Calculated properties

| Formula | Symmetry | Case | Functional | Remark | Result |
|---|---|---|---|---|---|
| aqueous species Cd(H2PO4)(H2O)5⁺ | - | octahedral, singlet, ligand bound by 1 phosphoryl O, protonated at phosphoryl O ×2; ligand, in any protonation state: phosphate | ωB97M-V/SMD//B3LYP-D4 with no outer waters | - | HOMO level -10.800 eV; E_LUMO (possibly a diffuse state) 0.297 eV; continuum solvation free energy ΔG_solv -387.0 kJ/mol; μ (center-of-mass origin) 13.94 D |
| V_O with added H near the a-HfO2/a-InGa3Zn2O8 interface | - | in the amorphous HfO2, 1.0 Å away from interface 1 | r2SCAN | one site in one model; the passivant doesn't stay bonded at the defect; this method missed its lab check | bond length O-H (q = +3) 0.984 Å; harmonic O-H stretch wavenumber, charge state +3 3386 cm^-1; anharmonic O–H stretch-mode frequency at charge state +3 3110 cm^-1; harmonic ω(O-D) at charge state +3 2465 cm^-1; anharmonic fundamental O–²H stretch wavenumber, charge state +3 2320 cm^-1 |
| beta-Si3N4 | P63/m | interstitial Ti, in the lowest form on its migration path | r2SCAN | the supercell may bias an open shell's anisotropy; not checked against measurements | lowest of the three principal elastic dipole components, charge +2, Fermi level pinned to the VBM (positive = lattice dilation) 1.9 eV; elastic dipole tensor, middle principal component, q = +2, E_F at VBM, positive if the defect expands the lattice 5.8 eV; highest principal component of the elastic dipole tensor, P_max (charge state +2, Fermi level at the valence band maximum, positive for expansion of the host) 5.8 eV |
| amorphous SiO2 with 4.1 OH per nm² | - | (cyclopentadienyl)trimethoxohafnium adsorbed, 1.45 nm² cell | transition-state theory on r²SCAN+rVV10 | not checked against measurements; one patch of a glass that a learned potential made; the slab has a lower form | Arrhenius E_a for molecular desorption at 250 °C 1.36 eV; lg(A/s⁻¹) for desorption of the undissociated molecule, T = 250 °C 22.1; 150 °C rate constant for desorption as the intact molecule, as log10(k/s⁻¹) 6.0; 250 °C rate constant for desorption as the intact molecule, as log10(k/s⁻¹) 9.1; 350 °C rate constant for desorption as the intact molecule, as log10(k/s⁻¹) 11.1; 450 °C rate constant for desorption as the intact molecule, as log10(k/s⁻¹) 12.6 |